Computed values

Task: estimate the DFT-LDA result for Y2ZnMg3Si4 [Fmmm] (remark: doubtful: the cell and its end members may not have kept one structure).
Answer: Mg2YSi2–Zn2YSi2 mixing energy (P4/mmm endmembers as reference) 2.854 meV atom⁻¹